Calculated properties

the gas-phase dissociative ionization e⁻ + MgCp(vinyl) → Mg(vinyl) + Cp⁺ + 2 e⁻ by B2GP-PLYP-D3(BJ)//ωB97X-D3(BJ) (remark: not checked against measurements) → thermochemical threshold energy at 0 K 11.83 eV
cluster of 2 Sn atoms on a single layer of 1T-HfS2, lowest-energy isomer identified, without surface reaction by rev-vdW-DF2 (remark: the same calculation in r2SCAN+rVV10 missed its lab check; the program warned about an electronic state) → binding energy per atom against free atoms (positive if bound) 2.23 eV
C2H2* → 2 CH* at the Al/Co-terminated CoAl(110) surface covered beforehand by 4.4 CO per square nanometre, simulation cell of 0.91 nm² in the surface plane by harmonic transition-state theory on rev-vdW-DF2 (remark: this method missed its lab check on clean surfaces' barriers; any barrier to entering the layer is left out) → log10 of the reaction probability per collision from the gas (300 °C, if the layer doesn't block it) 0.0
sapphire (aluminium oxide), Vac_O–Hf_Al pair, charge -1, spin 1, about C1 symmetry, nucleus: Hf with 5 O at 2.09 to 2.40 Å, part of the defect and with the most spin by PBEsol on HSE06 geometries (remark: the ground state is unsure) → net spin on the atom (in its Voronoi cell) 0.912 electrons
oxidation of the Si–H bond in SiH2(OH)-H by HO2⁻ in water, 1 M etchant, +3 explicit H2O, multi-step oxidation by ωB97M-V/SMD//B3LYP-D4 (remark: this method missed its lab check; the change with temperature is unreliable) → Gibbs energy barrier at 80 °C (largest rise from the reactants or any minimum reached first) 64.8 kJ/mol, log10 of the Eyring rate per bond in s⁻¹ (80 °C, 1 mol/L of etchant) 3.3
Si–O bond-breaking reaction of SiF3-OSiH3 (SiO2 cluster model) in water with NH2OH as the O-nucleophile, 3 additional explicit H₂O, etchant at 1 mol L⁻¹, alternative pathway (associative) rather than the lowest found by LC-ωPBE-D3(BJ)/SMD//B3LYP-D4 (remark: this method missed its lab check) → Gibbs energy barrier at 25 °C (largest rise from the reactants or any minimum reached first) 47.6 kJ/mol
HfZrO4 (space group Pc), Si on Hf's site next to W on Hf's site, polar orthorhombic phase, Hf and Zr in alternate (001) planes, charge -1, spin 3/2, about C1 symmetry, nucleus: W with 6 O at 2.06 to 2.18 Å, part of the defect and with the most spin by DD-PBE0 on HSE06 geometries (remark: transition-metal guests' couplings missed their lab check; the orbital term is left out, and may be large; the isotropic part lacks core polarization) → axial ¹⁸³W hyperfine coupling b (A∥ = a + 2b) 2.58 MHz
Ru(0001) surface with a 1/4 ML p(2×2) oxygen adlayer in hcp hollow sites, N atom (in C8H20N2Si; bonded to 2 C and Si) of reacted SiH2(NEt2)2 (split into C8H20N2Si (on O and Ru) and 2 × H (on Ru)), areal coverage of 0.57 per square nanometer by RPBE ΔSCF on r2SCAN+rVV10 geometries (remark: not checked against measurements; other products may be lower) → core-level N 1s binding-energy shift (relative to N bonded to 2 C and Si in gaseous SiH2(NEt2)2, after adding the adsorbate-free surface's work function) -0.59 eV
substitutional Cl at the O site in a-InGaZnO with In:Ga:Zn = 5:1:6, averaged across sites by HSE06 + transition-state theory with r2SCAN prefactors (remark: a learned potential made the glass; not checked against measurements; a lower hop is often missed; one hop doesn't show how mobile it is) → log10 of the lowest-barrier hop's rate per second (charge +1, Cl moves to another place, at 100 °C) -6.9, log10 of the lowest-barrier hop's rate per second (charge +1, Cl moves to another place, at 250 °C) -1.2, log10 of the lowest-barrier hop's rate per second (charge +1, Cl moves to another place, at 400 °C) 2.0
Pt_4 on θ-TaN(0001) terminated by 1 ML NH at the next N sites, lowest-energy isomer identified, without surface reaction by PBEsol (remark: the same calculation in r2SCAN+rVV10 missed its lab check; a larger cell may hold a lower, longer shape; rests on an intact structure that is metastable against reacting with the surface; an idealized termination) → binding energy per atom against isolated adatoms (positive if bound) 1.60 eV, energy to detach one atom as an isolated adatom 2.19 eV, energy per atom relative to the bulk metal 2.55 eV, energy to split into adsorbed clusters of 2 and 2 atoms 2.51 eV
Ni adatom on free-standing monolayer 2H-WTe2 by dielectric-dependent range-separated hybrid r2SCAN → most stable charge with Fermi level in mid gap 0.00 e, only stable charge 0.00 e
Si vacancy–H complex near the Si3N4/Si(001) interface, Si side of interface 1, d = 1.2 Å by TASK (remark: one site in one model; shallow levels aren't counted; includes a wider rearrangement of the stack) → stable charge across the gap of Si -1 e
the third transition state in the aqueous cleavage of the Si-O bond of SiF3-OSiH3 (a cluster model of SiO2) by acid hydrolysis with H3O⁺, 6 further explicit waters, etchant at 1 mol/L, associative path; at this point: H transfer by B3LYP-D4/C-PCM → Si-O distance (bond to the leaving group) 1.848 Å, magnitude of the imaginary frequency 244 cm-1
Zn4SeS3 (space group P-43m, No. 215), H_i, chemically ordered alloy by r2SCAN with HSE06 band edges (remark: a lower state may be missing; the host's gap may be too narrow) → transition level above valence band (+1/-1) 1.89 eV, transition level below conduction band (+1/-1) 1.15 eV
4H-SiC (P63mc) with V on 2.78% of the Si sites (1.3×10²¹ cm⁻³), periodic array of neutral dopants, site beside 4 C (quasi-cubic), at the undoped r2SCAN lattice, site symmetry m, no spin-orbit coupling by HSE06 on r2SCAN geometries (remark: not checked against measurements; another form is close in energy, and other methods may prefer it) → mean energy of the second-lowest minority-spin V d level in the conduction band (above the valence band edge) 4.97 eV, bottom of the second-lowest minority-spin V d level in the conduction band (above the valence band edge) 4.80 eV, top of the second-lowest minority-spin V d level in the conduction band (above the valence band edge) 5.04 eV, filling of the second-lowest minority-spin V d level in the conduction band 0.0 %, share on V of the second-lowest minority-spin V d level in the conduction band 39 %
germanium on the silicon site near the Si4O5N2/silicon(001) interface, 1.4 Å into the amorphous Si4O5N2 from interface 2, at a site bonded to 1 N + 3 O, Fermi level at the VBM of Si, against Ge and Si by r2SCAN (remark: one site in one model; not checked against measurements) → formation energy (charge 0) 3.40 eV
Ge dangling bond (backed by two Si and one Ge) with added SH near the interface of SiO2 on relaxed Si0.25Ge0.75(001), 1.4 Å from interface 1 on the Si0.25Ge0.75 side by r2SCAN (remark: one site in one model; the site was built around H, so may be tight; a lower structure may be missing; its depth differs with its charge; not checked against measurements) → passivation reaction energy (negative if exothermic) exchanging atoms with orthorhombic S8 and H2 molecules (Fermi level at mid-gap of Si0.25Ge0.75) -0.68 eV, passivation reaction energy (negative if exothermic) from H2S, releasing 1/2 H2 (Fermi level at mid-gap of Si0.25Ge0.75) -0.40 eV
ScAl (space group Pm-3m, No. 221), Pt_Al by optB86b-vdW on r2SCAN geometries (remark: not checked against measurements) → solution energy (against bulk Pt and bulk Al) -1.27 eV
antipolar Pbca phase of ZrO2 with Be substituted on 3.12% of the cation sites and 1.56% of the O sites vacant for charge compensation, epitaxial constraint: polar phase (001), biaxial strain -2%, orientation of lowest energy for this phase, 1 SQS, Zr31BeO63 by HSE06 on r2SCAN+rVV10 geometries (remark: not checked against measurements) → calculated band gap (counting any defect levels) 5.31 eV
Cu(100) (clean surface), O atom (bonded to O, and to 2 Cu of the surface; one of 2 alike) of intact adsorbed O3, areal coverage of 0.99 per square nanometer by PBEsol ΔSCF on r2SCAN+rVV10 geometries (remark: at best metastable, as a reacted form is lower) → core-level O 1s binding energy (from the Fermi level, calibrated to one measured line) 531.08 eV
the reaction Ti(CH3)Cl3* → Ti(CH3)Cl2* + Cl* on N/Ti-terminated TiN(100) by harmonic transition-state theory on optB88-vdW//rev-vdW-DF2 (remark: the same calculation in rev-vdW-DF2 missed its lab check on barriers) → log10 of the forward rate constant in s⁻¹ (200 °C) 2.2, log10 of the forward rate constant in s⁻¹ (300 °C) 4.2, log10 of the forward rate constant in s⁻¹ (400 °C) 5.6, log10 of the backward rate constant in s⁻¹ (300 °C, per site at unit coverages) 10.3, log10 of the reaction probability per collision from the gas (300 °C) 0.0
β-Si3N4 (space group P63/m), Pb on Si's site, charge -1, spin 1/2, about Cs symmetry, nucleus: Si with 4 N at 1.65 to 1.76 Å, 3.04 Å from the atom with the most spin, mean of 2 alike by PBEsol on HSE06 geometries (remark: this charge is never the stable one; the isotropic part lacks core polarization) → isotropic ²⁹Si hyperfine coupling a 6.35 MHz, axial ²⁹Si hyperfine coupling b (A∥ = a + 2b) -0.78 MHz
boron monoarsenide (BAs) (space group F-43m, No. 216), under uniaxial compression along [111], all other stress components relaxed by r2SCAN (remark: on a coarse k-mesh that may miss the band edges) → band gap (at r2SCAN's highest stress) 0.00 eV
H2O2* dissociation to OOH* and H* on the Rh(111) surface at a Cp precoverage of 1.9 nm⁻², simulation cell of 1.57 nm² in the surface plane by harmonic transition-state theory on r2SCAN+rVV10//rev-vdW-DF2 (remark: the same calculation in rev-vdW-DF2 missed its lab check on clean surfaces' barriers; any barrier to entering the layer is left out; the slab's lower magnetic state isn't used; may be too fast, as any rise to the separated fragments isn't counted; a reactant or product has no intact minimum; further bonds break past the saddle) → log10 of the reaction probability per collision from the gas (300 °C, if the layer doesn't block it) -0.1